With r²SCAN, we obtain for Au₃Sn₂Ge (space group No. 36) a colour CIELAB (L*) of 87, a colour CIELAB (a*) of -1, a colour CIELAB (b*) of 0.00 and a colour CIELAB (C*) of 1.

Calculations on TbPdGa₂ (space group No. 63) with r²SCAN yield a colour CIELAB (L*) of 77, a colour CIELAB (a*) of -1, a colour CIELAB (b*) of 4 and a colour CIELAB (C*) of 4.

With r²SCAN, we obtain for Ba₃In₂Ge₄ (space group No. 12) a colour CIELAB (L*) of 71, a colour CIELAB (a*) of -2, a colour CIELAB (b*) of -1 and a colour CIELAB (C*) of 2.

Calculations on Nb2VSi6 (space group C222) with r²SCAN yield a colour CIELAB (L*) of 77, a colour CIELAB (a*) of -1, a colour CIELAB (b*) of 2 and a colour CIELAB (C*) of 2.

Calculations on Pa₂AsN₂ (space group No. 164) with r²SCAN yield a colour CIELAB (L*) of 73, a colour CIELAB (a*) of -3, a colour CIELAB (b*) of 3 and a colour CIELAB (C*) of 4.

Calculations on SrLa₂Pd₂ (space group No. 127) with r²SCAN yield a colour CIELAB (L*) of 78, a colour CIELAB (a*) of -3, a colour CIELAB (b*) of 8 and a colour CIELAB (C*) of 9.

With r²SCAN, we obtain for Y₂Pd₂B₂CN (space group No. 99) a colour CIELAB (L*) of 64, a colour CIELAB (a*) of 1, a colour CIELAB (b*) of -3 and a colour CIELAB (C*) of 3.

Calculations on Mg4TaPt5 (space group P4/mmm) with r²SCAN yield a colour CIELAB (L*) of 83, a colour CIELAB (a*) of -2, a colour CIELAB (b*) of 8 and a colour CIELAB (C*) of 8.

With r²SCAN, we obtain for Zr3Cu3Al2 (space group P-62m) a colour CIELAB (L*) of 78, a colour CIELAB (a*) of -4, a colour CIELAB (b*) of 4 and a colour CIELAB (C*) of 5.

Calculations on Pt₉ZnIn₂ (space group No. 123) with r²SCAN yield a colour CIELAB (L*) of 86, a colour CIELAB (a*) of -6, a colour CIELAB (b*) of 7 and a colour CIELAB (C*) of 9.

Calculations on BaLaAgSi₃ (space group No. 69) with r²SCAN yield a colour CIELAB (L*) of 73, a colour CIELAB (a*) of -4, a colour CIELAB (b*) of 1 and a colour CIELAB (C*) of 4.

Calculations on MnCo2ZnC (space group P4/mmm) with r²SCAN yield a colour CIELAB (L*) of 75, a colour CIELAB (a*) of 0.00, a colour CIELAB (b*) of 0.00 and a colour CIELAB (C*) of 1.